Simulation summary

Rh interstitial in a-GeS2, charge q = 0, average of all cells
functional: DD-PBE0 on r²SCAN geometries
remark: not checked against measurements; a learned potential made the glass; the guest binds to a flaw of the glass in some cells; a lower path may be missing; the glass settles at the lowest site, which raises the barrier
diffusion barrier for 10 Å of travel starting at the global-minimum site: 2.08 eV

alpha-quartz GeO2 (P3121), N on O's site next to Y on Ge's site, in its lowest form at each charge
functional: HSE06 hybrid DFT
remark: the pair may not be bound; energies and stresses disagree on it; not checked against measurements
pressure coefficient of ε(-1/-2) − E_V: -107 meV/GPa
pressure coefficient of E_C − ε(-1/-2): 163 meV/GPa

wurtzite GaN (P63mc), Li on Ga's site next to S on N's site, charge +1, spin 1, about Cs symmetry, nucleus: N with 4 Ga at 1.94 to 1.96 Å, 3.0 Å from the atom with the most spin, mean of 2 alike
functional: DD-PBE0 on HSE06 geometries
isotropic part of the nitrogen-14 hyperfine tensor: 1.41 MHz
¹⁴N anisotropic hyperfine constant b (A∥ = a + 2b): 1.33 MHz
e²Qq/h (¹⁴N): 0.23 MHz
net unpaired spin inside the atomic Voronoi polyhedron: 0.046 electrons

cubic TiN (titanium nitride) (Fm-3m, no. 225), close-packed ledge of type B (triangular microfacet) on the (111) surface, Ti-terminated,, unreconstructed monolayer-high step on vicinal (332) with 13.8 Å wide terraces, second most favorable edge termination in PBEsol at the midpoint of the chemical potential range, 2-fold Ti as its least coordinated atom, N-deficient by 0.33 atoms per step repeat compared with bulk plus terraces
functional: LDA on rescaled PBEsol geometries
remark: the same calculation in r2SCAN+rVV10 missed its lab check; the unreconstructed terrace may be unstable against steps
step energy per repeat unit at the midpoint of the pure-element chemical potential limits: 942 meV
step energy per unit length at chemical potentials midway between the pure-element limits: 318.6 meV/Å
titanium-rich step-edge formation energy per repeat (μ_Ti at its pure-element value): 216 meV
nitrogen-rich step-edge formation energy per repeat (μ_N at its pure-element value): 1668 meV

orthorhombic TiSi (titanium monosilicide) (Pnma, no. 62), platinum diffusing by the vacancy mechanism, replacing silicon, paired with a silicon vacancy, axes b < c < a, rich limits from the pure elements or spontaneous vacancy formation, competing compounds not considered
functional: RPBE on r²SCAN geometries
remark: the same calculation in r2SCAN missed its lab check; an upper bound; diffusion in real samples may be far faster
E_a for diffusion, equilibrium c_v, Ti-rich: 3.76 eV
E_a for diffusion, equilibrium c_v, Si-rich: 5.24 eV

H3PO4-promoted hydrolysis of the boron–nitrogen bond of B(NH2)(OH)-NHB(NH2)2, a cluster model of BN, in water, 3 additional explicit water molecules, 1 M etchant, associative mechanism
functional: r²SCAN-D4/SMD//B3LYP-D4
remark: this method missed its lab check; no saddle was found, so a constrained structure stands in for it
Gibbs free energy change at 25 °C from the separated reactants to transition state 1 (B-O bond-forming step): 20.2 kJ/mol

the reaction HCOOH* → CHOH* + O* on Ru(0001) precovered with 4.9 C2H5 per nm², 1.02 nm² cell
functional: harmonic transition-state theory on r²SCAN+rVV10//rev-vdW-DF2
remark: the same calculation in rev-vdW-DF2 missed its lab check on clean surfaces' barriers; the layer has a lower arrangement that the search missed; the barrier may be too high, as the path starts above the reactants' lowest state; the search may have missed a lower arrangement of the layer
log10 k_fwd (s⁻¹) at 200 °C: -0.4
log10 k_fwd (s⁻¹) at 300 °C: 1.8
log10 k_fwd (s⁻¹) at 400 °C: 3.3
log10 of the reactive uptake coefficient at 300 °C, excluding site blocking by the layer: -7.4

gas-phase dissociation Nb(NtBu)F → Nb(NtBu) + F
functional: CCSD(T)//ωB97X-D3(BJ)
remark: not checked against measurements; some of this molecule's thresholds have a large triples correction
bond dissociation energy (BDE) at 0 K: 6.02 eV

cubic MgZn7Se8 (F-43m, no. 216), rhenium atom occupying a zinc lattice site (Re_Zn), ordered-alloy cell, site 4b, Se coordination number 4, mean interatomic distance to these Se atoms 2.47 Å
functional: HSE06 hybrid DFT
zero-phonon transition energy for electron capture by the q = +2 defect: 1.95 eV
reorganization energy for electron capture by the q = +2 defect: 0.23 eV
mean phonon energy ħω for electron capture at q = +2: 23 meV
lower-bound Huang-Rhys factor for capture of an electron by the defect with charge +2: 9.7
classical electron capture barrier ΔE_b (initial charge +2): 3.25 eV
photoluminescence peak energy for radiative recombination of a conduction-band electron with the defect in charge state +2: 1.72 eV

adsorbate-free Ir(111), band of the antisymmetric Ir-O stretch of O bonded to three Ir (2 modes per cell) at the reacting site after the step MoO2Cl2 → MoOCl2* + O*, supercell cross-section 1.0 nm²
functional: DFT (PBEsol)
remark: not checked against measurements; the product may have lower forms
infrared band strength per cell for out-of-plane polarisation: 0.1 km/mol

short-circuited TiN(111)/Al0.67Sc0.33N(0001)/TiN(111) capacitor with a wurtzite film and Ti-terminated electrodes, 8 cation planes, ordered zigzag-chain alloy, strained rock-salt TiN (film lattice), abrupt monodomain, Mo replacing the metal of the top electrode's first plane, P away from the top interface
functional: r²SCAN+rVV10
remark: not checked against measurements; the electrode is strained by up to 5.6%; an electrode reconstructed
P_⊥(mid-film)/P_⊥(bulk): 104 %

zinc-blende gallium arsenide, silicon-oxygen pair (Si_Ga–O_As), most stable configuration of each charge state
functional: HSE06 hybrid DFT
(+2/0) charge transition level above the VBM at -1.5% hydrostatic volume change: 0.549 eV
(+2/0) charge transition level above the VBM at +1.5% hydrostatic volume change: 0.687 eV
thermodynamic transition level +2/0 above the valence band edge for -2% biaxial strain on (001), in the most stable defect orientation: 0.318 eV
thermodynamic transition level +2/0 above the valence band edge for +2% biaxial strain on (001), in the most stable defect orientation: 0.541 eV
(+2/0) charge transition level above the VBM at -1% strain under uniaxial stress along [110], most favorable defect orientation: 0.524 eV
(+2/0) charge transition level above the VBM at +1% strain under uniaxial stress along [110], most favorable defect orientation: 0.596 eV

gas-phase abstraction Ru(PhEt)(chd) + F → Ru(cyclo[C(CHCH3)CHCHCHCHCH])(chd) + HF, PhEt: ethylbenzene, chd: 1,3-cyclohexadiene
functional: ωB97M-V//ωB97X-D3(BJ)
remark: this method missed its lab check on transition metals' reaction enthalpies
heat of reaction ΔH at 298 K: -182.2 kJ/mol
molar Gibbs energy change on reaction at 100 °C and a pressure of 1 bar: -190.9 kJ/mol
molar Gibbs energy change on reaction at 200 °C and a pressure of 1 bar: -193.5 kJ/mol
molar Gibbs energy change on reaction at 300 °C and a pressure of 1 bar: -196.3 kJ/mol
molar Gibbs energy change on reaction at 400 °C and a pressure of 1 bar: -199.2 kJ/mol

rutile SnO2 (P42/mnm), Al on Sn's site next to Nb on Sn's site, charge +1, spin 1/2, about Cs symmetry
functional: HSE06 hybrid DFT
net unpaired spin on all aluminum atoms combined: -0.01 electrons
net unpaired spin on all niobium atoms combined: 0.00 electrons
net unpaired spin on all oxygen atoms combined: 1.02 electrons
net unpaired spin on all tin atoms combined: -0.01 electrons

amorphous In-Ga-Zn oxide (In:Ga:Zn = 10:1:1), O atom (bonded to 4 In; 2.82 Å from the defect) at an O vacancy holding one H (charge -1; as H on metal; the missing O was bonded to 4 In; nearest metals In at 1.7 Å, In at 1.9 Å, In at 2.6 Å, In at 2.6 Å and In at 4.0 Å)
functional: r2SCAN meta-GGA
remark: such values missed their lab check; a learned potential made the glass; it may ionize in a larger cell; metals trap two of the electrons, and in HSE06 such forms are almost never as stable as charge +1
nuclear quadrupole coupling constant C_Q of ¹⁷O: 2.76 MHz
electric field gradient asymmetry parameter: 0.58

isolated Mn adatom at the B-type step (triangular microfacet) on Rh(111)
functional: RPBE
remark: the same calculation in r2SCAN+rVV10 missed its lab check on metal adatoms
adatom adsorption energy at the lower step edge, referenced to the isolated atom (negative if bound): -3.666 eV

lone N2 molecule on free-standing graphene with an N_4-divacancy complex, i.e. 4 rim atoms replaced by N
functional: rev-vdW-DF2 on r²SCAN+rVV10 geometries
remark: r2SCAN+rVV10 missed its lab check on the few such cases measured; the gas bonds to the opening on its way, and may stay there; the molecule splits and forms again on the way; partly strain, at r2SCAN+rVV10's lattice constant
potential energy at the permeation saddle point relative to infinite gas–sheet separation: 4.76 eV
diffusion barrier through the sheet, starting from the physisorption site: 4.92 eV

monoclinic hafnia, strontium-niobium pair (Sr_Hf–Nb_Hf), charge -2, spin 1/2, about C1 symmetry, nucleus: O with 1 Hf at 1.98 Å, 1 Nb at 1.99 Å and 1 Sr at 2.43 Å, 1.99 Å from the atom with the most spin
functional: r²SCAN on HSE06 geometries
remark: the sign means little, as η is near 1
nuclear quadrupole coupling constant of ¹⁷O: 2.02 MHz

zinc-blende gallium phosphide, tellurium-silicon pair (Te_P–Si_Ga), charge +1, spin 1/2, about C3v symmetry, nucleus: Ga with 4 P at 2.35 to 2.39 Å, 3.93 Å from the atom with the most spin, mean of 6 alike
functional: HSE06 hybrid DFT
remark: this charge is never the stable one
net unpaired spin inside the atomic Voronoi polyhedron: 0.017 electrons
s-projected spin magnetization within the atom's PAW sphere: 0.003 electrons
N_p↑ − N_p↓ in the atom's PAW sphere: 0.008 electrons
d-projected spin magnetization within the atom's PAW sphere: 0.002 electrons

ScBr3* dissociation to ScBr2* and Br* on the Al/Sc-terminated Al3Sc(111) surface at a preadsorbed CH3CH(CH2)CH3 coverage of 3.4 nm⁻², cell cross-section 1.16 nm^2
functional: rev-vdW-DF2
remark: this method missed its lab check on clean surfaces' barriers; the layer rearranges into a higher form than its reference, and a lower one may exist; the barrier may be too high, as the path starts above the reactants' lowest state; the saddle has no imaginary mode on a rigid slab
activation energy from the adsorbed reactant: 0.58 eV

otherwise adsorbate-free GaSb(110) surface, reaction H* + H* → H2(g) (recombinative desorption) at two bonded surface atoms (Ga-H and Sb-H), periodic surface cell, 1.58 nm²
functional: transition-state theory on ωB97M-V//r²SCAN+rVV10
remark: r2SCAN+rVV10 missed its lab check on barriers
log k (base 10, s⁻¹), 400 °C: 2.9
log k (base 10, s⁻¹), 550 °C: 4.8
log k (base 10, s⁻¹), 700 °C: 6.1

the intermediate in the aqueous cleavage of the Si-O bond of Si(OH)2F-OH by H2PO4⁻, 3 further explicit waters, etchant at 1 mol/L, associative path; at this point: adduct
functional: ωB97M-V/SMD//B3LYP-D4
Si-O WBO (bond to leaving group): 0.66
partial charge on the central Si from IAO population analysis: 1.91 e
IAO atomic charge on the departing O atom: -0.88 e

O on N's site with added H near the interface of Si3N4 on the polar faces of Al0.25Ga0.75N, within Al0.25Ga0.75N at 4.1 Å from interface 1, formed by Si3N4 and the metal-polar (0001) surface of Al0.25Ga0.75N
functional: HISS
remark: one site in one model; the passivant doesn't stay bonded at the defect; its depth differs with its charge; the same calculation in HSE06 missed its lab check
E_t − E_v (+2/0), Al0.25Ga0.75N: 2.58 eV

CoSi (P213), B migration by the interstitial mechanism, at the highest saddle for diffusion in three dimensions, B next to 3 Co and 1 Si, host Si displaced off the lattice sites
functional: r2SCAN meta-GGA
remark: rough, from a coarse k-mesh
relaxation volume: 12.3 Å³